With DFT-PBEsol, we obtain for tetragonal barium titanate in P4mm (shear strain of +5.4% between the [110] and [001] directions) (remark: doubtful: the cells may differ in a second way, such as a distortion that only some of them made, so their differences needn't come from the stated change) a nearest-neighbor distance averaged over all atoms of 2.045 Å, a d$_{min}$(Ti–first shell) of 1.842 Å and a largest Ti–ligand distance in the first coordination shell of 2.234 Å.
Calculations on monoclinic Ni$_{3}$PtSi$_{4}$ in Pm (under biaxial strain of -1.5% in the (100) plane, other dimensions fixed) with DFT-PBE yield a nearest-neighbor distance averaged over all atoms of 2.303 Å, a d$_{min}$(Ni–first shell) of 2.244 Å and a largest Ni–ligand distance in the first coordination shell of 2.756 Å.
Calculations on CaTiO3 in P4mm (on the lattice of PbTiO3) with DFT-PBEsol yield a nearest-neighbor distance averaged over all atoms of 1.976 Å and a mean bond length between the Ca site and its 8 nearest neighbours of 2.602 Å.
Calculations on cubic magnesium stannide (lattice parameters set to Mg$_{2}$Pb values) with DFT-PBEsol yield a nearest-neighbor distance averaged over all atoms of 2.957 Å and a mean bond length between the Sn site and its 8 nearest neighbours of 2.957 Å.